Simulation summary

r2SCAN+rVV10 predicts that bis(ethylcyclopentadienyl)ruthenium adsorbed on a full inhibitor layer of (dimethylamino)trimethylsilane (bound by SiMe3(NMe2) → SiC5H14N* + ½ H2; 1.9 per nm²), less one molecule per cell, on clean Ru(0001) surface (simulation cell cross-section 1.57 nm²) has a shortest distance from the molecule's H to the surface's Ru of 1.79 Å, a shortest distance from the molecule's Ru to the surface's Ru of 2.47 Å, a height of the precursor's Ru above the undisturbed layer's top heavy atom of -2.6 Å and a net Bader charge of the adsorbed molecule of -0.33 e. r2SCAN+rVV10 predicts that H2 adsorbed on methylated amorphous SiO2 (a model of SiOCH), with 2.8 Si-CH3 and 1.4 OH per nm², carrying the product of O-H* + Ru(EtCp)2 → O-Ru(EtCp)* + EtCpH (simulation cell cross-section 1.45 nm²) (remark: one patch of a glass that a learned potential made; the precursor's own reaction is doubtful; the slab may have a lower form) has a shortest distance from the molecule's H to the surface's Ru of 1.72 Å, an elongation of the molecule's most stretched H-H bond on adsorption of 15 % and a net Bader charge of the adsorbed molecule of -0.03 e.